DFT results

Ti3Ta2C4 (C2/m), (001) surface, 6.5 Å film
functional: HSE06
N(E) within ~0.2 eV of EF: 0.452 states/eV per atom

SbSe₂ (P3̄m1)
functional: LDA
N(E) within ~0.2 eV of EF: 0.572 states/eV per atom
avg. Fermi velocity vF: 4.636 10⁵ m/s

MgIrZn₂ (1 0 0) (I4/mmm), 3.8 Å film
functional: r²SCAN
remark: doubtful
N(E) within ~0.2 eV of EF: 0.506 states/eV per atom

ScZrN₂ (P4/mmm)
functional: r²SCAN
N(E) within ~0.2 eV of EF: 0.220 states/eV per atom
avg. Fermi velocity vF: 8.980 10⁵ m/s

TiSnS₃Se (Cm), two-dimensional crystal, 2 layers
functional: GAM
N(E) within ~0.2 eV of EF: 0.176 states/eV per atom

Hf₂NiC (0 0 1) (Cmcm), 8.4 Å film
functional: vdW-DF3-opt2
N(E) within ~0.2 eV of EF: 0.732 states/eV per atom

RhPt2Bi4, (001) film, about 12 Å thick (on the ordered crystal's own axes), with Sb for the outermost Bi
functional: HSE06
N(E) within ~0.2 eV of EF: 0.436 states/eV per atom

Mg6AgAl (I4/mmm), (100) surface, 4.5 Å film
functional: r²SCAN
remark: doubtful
N(E) within ~0.2 eV of EF: 0.498 states/eV per atom

ScZr₂Au₆ (1 0 0) (C2/m), 6.5 Å film
functional: HSE12s
N(E) within ~0.2 eV of EF: 0.508 states/eV per atom

CaHg, slab model of the (110) surface, about 10 Å thick, with Zn for the outermost Hg
functional: LDA
N(E) within ~0.2 eV of EF: 0.798 states/eV per atom

Hf₆Zr₂N (Fm3̄m)
functional: HSE06
N(E) within ~0.2 eV of EF: 0.738 states/eV per atom

chromium tetraphosphide, slab model of the (001) surface, about 11 Å thick, with Sb for the outermost P
functional: vdW-DF-cx
N(E) within ~0.2 eV of EF: 0.484 states/eV per atom

Au₆CuAl₂ (Fmmm)
functional: GGA-PBEsol
N(E) within ~0.2 eV of EF: 0.285 states/eV per atom
modulus of rigidity (Hill average): 27.62 GPa
aggregate Young's modulus Y (VRH): 78.27 GPa
polycrystalline Poisson's ratio ν (Hill average): 0.417
polycrystalline longitudinal sound velocity: 3.577 km/s
speed of sound (shear waves, polycrystal): 1.350 km/s

CaPtCuGa2 (I-4m2), (100) surface, 8.2 Å film
functional: GGA-PBEsol
N(E) within ~0.2 eV of EF: 0.430 states/eV per atom

YbPd2Si, (010) film, about 10 Å thick, with Au for the outermost Pd
functional: GAM
N(E) within ~0.2 eV of EF: 0.404 states/eV per atom

Hf2Zr3Rh3 (Immm)
functional: HSEsol
N(E) within ~0.2 eV of EF: 0.675 states/eV per atom

CaPt₂GaSi (1 0 0) (P4/nmm), 4.1 Å film
functional: r²SCAN
remark: doubtful
N(E) within ~0.2 eV of EF: 0.496 states/eV per atom

HfMoSi (101̄0) (P6̄2m), 6.1 Å film
functional: HSEsol
N(E) within ~0.2 eV of EF: 0.595 states/eV per atom

NbFeNi2 (I4/mmm)
functional: PBEsol+SOC
N(E) within ~0.2 eV of EF: 0.815 states/eV per atom
highest spin magnetic moment among all atomic sites: 1.669 μ_B
maximum magnitude of the site-projected orbital moment: 0.048 μ_B

NbInS2, (11-20) film, about 8 Å thick, with Ta for the outermost Nb
functional: vdW-DF3-opt1
remark: doubtful
N(E) within ~0.2 eV of EF: 0.584 states/eV per atom

Mg₂La₃Ag (1 0 1) (P4/mmm), 11.0 Å film
functional: r²SCAN+SOC
N(E) within ~0.2 eV of EF: 0.990 states/eV per atom

CaY2Pd (P4/mmm)
functional: GGA-PBEsol
N(E) within ~0.2 eV of EF: 1.155 states/eV per atom
modulus of rigidity (Hill average): 19.45 GPa
aggregate Young's modulus Y (VRH): 50.92 GPa
c11: 84.26 GPa
c12: 28.28 GPa
c13: 30.28 GPa

UHg₂ (P6/mmm)
functional: WC
N(E) within ~0.2 eV of EF: 1.401 states/eV per atom
avg. Fermi velocity vF: 1.961 10⁵ m/s
spin polarization near EF: 63.03 %
highest spin magnetic moment among all atomic sites: 2.643 μ_B

Pt₂Pd₂Sn (C2/m)
functional: TM
N(E) within ~0.2 eV of EF: 0.600 states/eV per atom